{"formula": "HgTe", "sg": "F-43m, cubic", "lab value": "longitudinal speed of sound = 2.76 km/s (298 K), Debye temperature = 142 K (zinc blende, from elastic constants)", "xc": "DFT-LDA", "remark": "doubtful", "longitudinal sound velocity v_l (polycrystalline) [km s⁻¹]": 2.822, "polycrystalline transverse sound velocity [km s⁻¹]": 1.276, "Debye temperature from elastic wave velocities [K]": 132.3}
{"formula": "Mo4SeS7", "sg": "Cm", "case": "neutral S vacancy (site 4 of 7), 24-atom cell, from the pure elements", "xc": "optB88-vdW", "remark": "doubtful: it includes the strain energy of another functional's geometry", "E_form [eV]": 3.13}
{"formula": "Cd3HgZnTe5", "sg": "R3m, rhombohedral", "xc": "Stillinger-Weber (force field)", "remark": "without LO-TO splitting", "ω_max(Γ) [cm⁻¹]": 261}
{"formula": "Mg2HfZrTi2O10", "sg": "Cm, monoclinic", "xc": "DFT (r2SCAN)", "mean Zr–neighbor distance (6 nearest neighbors) [Å]": 2.089, "mean Hf–neighbor distance (6 nearest neighbors) [Å]": 2.066}
{"formula": "ordered Al0.5Ga0.5As", "sg": "P-4m2, tetragonal", "case": "(100) surface plane, 10.2 Å thick layer", "xc": "DFT-LDA", "electron affinity (EA) [eV]": 4.42}
{"formula": "hcp Ru", "case": "(10-10) surface plane, 4.7 Å thick layer", "lab value": "work function = 4.6 eV (single crystal, (10-10) face, recommended from several methods)", "xc": "DFT (PBE)", "work function φ [eV]": 4.91}
{"formula": "ordered MoSe0.5Te1.5", "sg": "P3m1, trigonal", "case": "neutral Mo antisite on the Se site, periodic cell with 24 atoms", "xc": "rev-vdW-DF2", "mean radial displacement of the defect's first coordination shell (positive outward) [Å]": -0.135, "largest displacement magnitude among host-lattice atoms [Å]": 0.139}
{"formula": "ordered SnS1.5Se0.5", "sg": "Pmc2_1, orthorhombic", "case": "Bi incorporated on the Se sublattice, 1 out of 4", "xc": "PBE+D3(BJ)", "remark": "doubtful", "substitution energy E_sub [eV]": 1.40}